r²SCAN run on h-boron nitride, pair made of N on the B site and a Si substitutional on B, at the measured lattice, charge +1 (remark: such values missed their lab check) finished: initial-state N 1s binding-energy shift from the perfect crystal (one atom 2.8 Å from the defect's centre) = 2.73 eV
r²SCAN run on wurtzite aluminium nitride, pair made of a Ge substitutional on Al and a S substitutional on N, charge 0 (remark: such values missed their lab check) finished: initial-state N 1s binding-energy shift from the perfect crystal (mean over 2 atoms 2.3 Å from the defect's centre, the lower in value of 2 sorts there) = -0.27 eV, initial-state N 1s binding-energy shift from the perfect crystal (one atom 2.3 Å from the defect's centre, the higher in value of 2 sorts there) = 0.13 eV, initial-state N 1s binding-energy shift from the perfect crystal (one atom 4.1 Å from the defect's centre, the lower in value of 2 sorts there) = -0.27 eV, initial-state N 1s binding-energy shift from the perfect crystal (mean over 2 atoms 4.1 Å from the defect's centre, the higher in value of 2 sorts there) = -0.09 eV, initial-state N 1s binding-energy shift from the perfect crystal (one atom 4.4 Å from the defect's centre) = 0.22 eV, initial-state N 1s binding-energy shift from the perfect crystal (one atom 5.6 Å from the defect's centre) = 0.27 eV
r²SCAN run on α-gallium(III) nitride, pair made of an In substitutional on Ga and a Si substitutional on Ga, charge +1 (remark: such values missed their lab check) finished: initial-state N 1s binding-energy shift from the perfect crystal (one atom 1.1 Å from the defect's centre) = 0.64 eV, initial-state N 1s binding-energy shift from the perfect crystal (mean over 2 atoms 2.4 Å from the defect's centre) = 0.80 eV, initial-state N 1s binding-energy shift from the perfect crystal (mean over 2 atoms 2.7 Å from the defect's centre) = 0.23 eV, initial-state N 1s binding-energy shift from the perfect crystal (one atom 3.2 Å from the defect's centre) = 0.73 eV, initial-state N 1s binding-energy shift from the perfect crystal (one atom 3.5 Å from the defect's centre) = 0.23 eV